First-principles data

MoNb2 in I4/mmm, (001) face, 19.4 Å thick layer
functional: DFT-HSE06
density of electronic states g(E) within roughly 0.2 eV on either side of the Fermi level: 0.678 states/eV per atom

Ga3PdSc4 in Pmm2, point defect V_Ga[0] (site 1 of 3), relative to the pure elements, supercell of 32 atoms
functional: PET-MAD-S 1.6 (machine-learned potential)
ΔEf: 2.00 eV

CMo3N5Nb3 in P3m1, point defect V_Nb[0] (site 3 of 3), relative to the pure elements, supercell of 48 atoms
functional: DFT-r2SCAN
ΔEf: 1.26 eV

F6Hg2TlW in Immm, point defect Cl_F (site 1 of 2), substituted fraction x = 1/18
functional: DFT-r2SCAN
density of electronic states g(E) within roughly 0.4 eV on either side of the Fermi level: 0.770 states/eV per atom

AgBa4Ge in C2/c
functional: r²SCAN+SOC
remark: doubtful: it includes the strain energy of another functional's geometry
formation energy from the elements: -0.34 eV/atom

Al4Ni2RhRu in P4/mmm, point defect Cu_Ru, substituted fraction x = 1/4
functional: DFT-PBEsol
substitutional energy: 0.83 eV

GeS2 in I-42d, Bi substituting for S, 1 in 20
functional: DFT-HSE06
computed largest energy gap near the Fermi level: 1.388 eV
computed energy gap between occupied and unoccupied states: 1.388 eV
total spin magnetic moment of the cell: 1 μB
largest single-site spin moment (m_max): 0.372 μB
experimental value: undoped GeS2 (amorphous): optical gap 3.07 eV (298 K, Tauc gap)

FeB-type zirconium monogermanide, (001) face, 8.1 Å thick layer
functional: r²SCAN+SOC
density of electronic states g(E) within roughly 0.2 eV on either side of the Fermi level: 0.526 states/eV per atom